* adsorbate-free Cu(111), C atom (bonded to 3 H and Si) of intact adsorbed SiMe(OMe)3, surface coverage 1.14 nm⁻²: PBEsol ΔSCF on r2SCAN+rVV10 geometries (remark: its lab check passed, but had no case like this; the hole is probably overscreened in this small cell) BE(C 1s) relative to the Fermi edge with single-line experimental calibration 285.14 eV
* Si-terminated bare CoSi2(111) surface (outermost trilayer Si-Co-Si), C atom (bonded to 3 H and In; one of 3 alike) of intact adsorbed InMe3, surface coverage 0.91 nm⁻²: RPBE ΔSCF on r2SCAN+rVV10 geometries (remark: its lab check passed, but had no case like this; at best metastable, as a reacted form is lower) BE(C 1s) relative to the Fermi edge with single-line experimental calibration 282.00 eV
* Ir(111) slab with a p(2×2) array of O adatoms in threefold fcc positions (¼ monolayer), C atom (bonded to 2 H, N and C; C-N 1.47 Å, C-C 1.52 Å) of intact adsorbed SiH3(NEt2), surface coverage 0.98 nm⁻²: r2SCAN ΔSCF on r2SCAN+rVV10 geometries (remark: its lab check passed, but had no case like this; at best metastable, as a reacted form is lower) BE(C 1s) relative to the Fermi edge with single-line experimental calibration 285.64 eV
* Si0.5Ge0.5(100), with OH on each dimer's Si and H on its Ge, on alternate sides of the row, C atom (in C2H5Zn; bonded to 3 H and C) of the adsorbed product of the step O-H* + ZnEt2 → O-ZnEt* + C2H6, coverage 0.82 per nm²: PBEsol ΔSCF on r2SCAN+rVV10 geometries (remark: its lab check passed, but had no case like this; one random arrangement of the alloy; the product may have lower forms) C 1s BE (vs. E_vac of the adsorbate-free surface, one-point calibration to experiment) 289.73 eV
* bare Cu2O(111) surface, C atom (bonded to H and 2 C) of intact adsorbed acetylacetone (enol), surface coverage 0.81 nm⁻²: PBEsol ΔSCF on r2SCAN+rVV10 geometries (remark: its lab check passed, but had no case like this; another termination may be more stable; the surface is metastable, as it has a lower form; includes a rearrangement of the slab; less sure, as electrons probably drifted into a level that the hole pulls down) C 1s BE (vs. E_vac of the adsorbate-free surface, one-point calibration to experiment) 290.17 eV
* adsorbate-free Ta(110), C atom (in C2H5Al; bonded to 3 H and Al) of reacted AlMe2Cl (split into C2H5Al (on Ta), H (on Ta) and Cl (on Ta)), surface coverage 0.81 nm⁻²: PBEsol ΔSCF on r2SCAN+rVV10 geometries (remark: its lab check passed, but had no case like this; other products may be lower; a charge-transfer final state, so the main line may lie higher) BE(C 1s) relative to the Fermi edge with single-line experimental calibration 283.65 eV
* hydroxylated w-ZnO(0001) with a bridging OH coverage of 5.6 nm⁻², C atom (bonded to H, O and 2 C) of intact adsorbed iPrOH, surface coverage 0.92 nm⁻²: PBEsol ΔSCF on r2SCAN+rVV10 geometries (remark: the slab has an unscreened polarization field; the slab's own field lowers the top's lines by roughly 0.2 eV against the substrate's; at best metastable, as a reacted form is lower; a bond of the surface opens) C 1s BE (vs. E_vac of the adsorbate-free surface, one-point calibration to experiment) 290.05 eV
* (101)-oriented α-cristobalite SiO2 with a single-silanol surface concentration of 4.9 × 10¹⁴ cm⁻², C atom (in a molecule with no bond to the surface; bonded to 3 H and C) of intact adsorbed (1,5-cyclooctadiene)(ethylcyclopentadienyl)iridium, surface coverage 0.61 nm⁻²: r2SCAN ΔSCF on r2SCAN+rVV10 geometries (remark: its lab check passed, but had no case like this) C 1s BE (vs. E_vac of the adsorbate-free surface, one-point calibration to experiment) 290.46 eV
* adsorbate-free Mo(110), C atom (bonded to H, 2 C and Ru; one of 4 alike) of intact adsorbed (2,4-dimethylpentadienyl)(ethylcyclopentadienyl)ruthenium, surface coverage 0.89 nm⁻²: PBEsol ΔSCF on r2SCAN+rVV10 geometries (remark: its lab check passed, but had no case like this; partly dissociated, with a bond stretched by over 18%; a charge-transfer final state, so the main line may lie higher) BE(C 1s) relative to the Fermi edge with single-line experimental calibration 284.74 eV
* bare TiSi2 (001) substrate (C54 phase), C atom (bonded to 3 H and F) of intact adsorbed CH3F, surface coverage 0.64 nm⁻²: PBEsol ΔSCF on r2SCAN+rVV10 geometries (remark: its lab check passed, but had no case like this; the thin slab distorts; the surface is metastable, as it has a lower form) BE(C 1s) relative to the Fermi edge with single-line experimental calibration 287.30 eV
* hydroxylated hexagonal La2O3(0001) surface at a coverage of 10.0 OH nm⁻², C atom (in C6H6N; bonded to H and 2 C; one of 5 alike) of the adsorbed product of the step OH* + aniline → NHPh* + H2O, surface coverage 0.83 nm⁻²: r2SCAN ΔSCF on r2SCAN+rVV10 geometries (remark: its lab check passed, but had no case like this; one of several forms of this termination; the surface is metastable, as it has a lower form; the product may have lower forms; a little less sure, as it converged slowly) C 1s BE (vs. E_vac of the adsorbate-free surface, one-point calibration to experiment) 287.93 eV
* adsorbate-free Pt(111), C atom (bonded to 3 H and C; C-C 1.51 Å) of intact adsorbed acetylacetone (enol), surface coverage 0.94 nm⁻²: RPBE ΔSCF on r2SCAN+rVV10 geometries (remark: its lab check passed, but had no case like this) BE(C 1s) relative to the Fermi edge with single-line experimental calibration 284.12 eV
* fluorinated (111) face of bixbyite-structured In2O3 carrying 3.4 bridging fluorine atoms per square nanometer, C atom (in C5HF6O2; bonded to O and 2 C; one of 2 alike) of reacted hexafluoroacetylacetone (enol) (split into C5HF6O2 (on In) and H (on O)), surface coverage 0.56 nm⁻²: HSE06 ΔSCF on r2SCAN+rVV10 geometries (remark: its lab check passed, but had no case like this; other products may be lower; less sure, as electrons probably drifted into a level that the hole pulls down) C 1s BE (vs. E_vac of the adsorbate-free surface, one-point calibration to experiment) 293.32 eV
* bare TiN(100) surface, C atom (in C4H10Ga; bonded to 2 H, C and Ga; one of 2 alike) of the adsorbed product of the step GaEt3 → GaEt2* + Et*, surface coverage 0.86 nm⁻²: PBEsol ΔSCF on r2SCAN+rVV10 geometries (remark: its lab check passed, but had no case like this; the product may have lower forms) BE(C 1s) relative to the Fermi edge with single-line experimental calibration 284.20 eV
* OH-terminated anatase TiO2(001) (4.7 terminal OH nm⁻²), C atom (bonded to H, C and N; 2.3 Å above the adsorbate-free surface's top heavy atom) of intact adsorbed imidazole, surface coverage 0.78 nm⁻²: r2SCAN ΔSCF on r2SCAN+rVV10 geometries (remark: the real surface's full reconstruction is left out) C 1s BE (vs. E_vac of the adsorbate-free surface, one-point calibration to experiment) 291.54 eV
* hydroxylated monoclinic HfO2(-111), with 2.3 terminal OH, 2.3 bridging OH and 2.3 H2O per nm², C atom (bonded to 3 F and C; one of 2 alike) of intact adsorbed hexafluoroacetylacetone (enol), coverage 0.76 per nm²: HSE06 ΔSCF on r2SCAN+rVV10 geometries (remark: its lab check passed, but had no case like this; at best metastable, as a reacted form is lower; a bond of the surface opens) C 1s BE (vs. E_vac of the adsorbate-free surface, one-point calibration to experiment) 297.06 eV
* hydroxylated monoclinic ZrO2 (-111) facet with 4.5 μ-OH groups per nm², C atom (bonded to H, 2 C and Hf; one of 2 alike) of intact adsorbed HfCp(NMe2)3, surface coverage 0.75 nm⁻²: r2SCAN ΔSCF on r2SCAN+rVV10 geometries (remark: its lab check passed, but had no case like this; partly dissociated, with a bond stretched by over 18%; at best metastable, as a reacted form is lower; a bond of the surface opens) C 1s BE (vs. E_vac of the adsorbate-free surface, one-point calibration to experiment) 288.32 eV
* AlN(10-10), with one F on each top Al and one H on each top N, C atom (bonded to 3 H and N; one of 8 alike) of intact adsorbed Hf(NMe2)4, coverage 1.08 per nm²: r2SCAN ΔSCF on r2SCAN+rVV10 geometries (remark: its lab check passed, but had no case like this) C 1s BE (vs. E_vac of the adsorbate-free surface, one-point calibration to experiment) 291.37 eV
* H/Ru(0001) (1 ML, fcc hollow), C atom (in a molecule with no bond to the surface; bonded to H, O and 2 C) of intact adsorbed AlMe2(OiPr), surface coverage 0.99 nm⁻²: PBEsol ΔSCF on r2SCAN+rVV10 geometries (remark: its lab check passed, but had no case like this; at best metastable, as a reacted form is lower) BE(C 1s) relative to the Fermi edge with single-line experimental calibration 285.29 eV
* clean Ge(100)-p(2×2) with buckled dimers, C atom (bonded to 3 H and C; one of 2 alike) of intact adsorbed acetone, surface coverage 0.78 nm⁻²: r2SCAN ΔSCF on r2SCAN+rVV10 geometries C 1s BE (vs. E_vac of the adsorbate-free surface, one-point calibration to experiment) 289.10 eV
* (0001)-oriented β-Si3N4 with surface concentrations of 6.0 × 10¹⁴ OH/cm² and 6.0 × 10¹⁴ NH/cm², C atom (in C11H24HfN3; bonded to H, 2 C and Hf; one of 5 alike) of reacted HfCp(NMe2)3 (turned into C11H24HfN3 (with H from the slab, on O)), surface coverage 0.67 nm⁻²: r2SCAN ΔSCF on r2SCAN+rVV10 geometries (remark: its lab check passed, but had no case like this; the surface is metastable, as it has a lower form; other products may be lower) C 1s BE (vs. E_vac of the adsorbate-free surface, one-point calibration to experiment) 289.68 eV
* adsorbate-free Co(0001), C atom (in C2H5N; bonded to 2 H and N, and to 2 Co of the surface) of the adsorbed product of the step NMe2* → MeN=CH2* + H* (earlier: NMe2 is adsorbed alone), surface coverage 1.19 nm⁻²: RPBE ΔSCF on r2SCAN+rVV10 geometries (remark: its lab check passed, but had no case like this; the product may have lower forms) BE(C 1s) relative to the Fermi edge with single-line experimental calibration 284.89 eV
* Si(100)-(2×1):H,OH with one of each on every dimer and all OH along the same edge of the row, C atom (in a molecule with no bond to the surface; bonded to 3 H and C) of intact adsorbed EtCOOH, surface coverage 0.85 nm⁻²: PBEsol ΔSCF on r2SCAN+rVV10 geometries (remark: the surface is metastable, as it has a lower form; at best metastable, as a reacted form is lower) C 1s BE (vs. E_vac of the adsorbate-free surface, one-point calibration to experiment) 289.87 eV
* amorphous InGaZnO4 with 6.9 OH per nm², C atom (bonded to 2 H, C and In) of intact adsorbed (3-dimethylaminopropyl)dimethylindium, coverage 0.86 per nm²: r2SCAN ΔSCF on r2SCAN+rVV10 geometries (remark: its lab check passed, but had no case like this; one small patch, and a learned potential made the glass; the surface is metastable, as it has a lower form; partly dissociated, with a bond stretched by over 18%; a bond of the surface opens) C 1s BE (vs. E_vac of the adsorbate-free surface, one-point calibration to experiment) 288.27 eV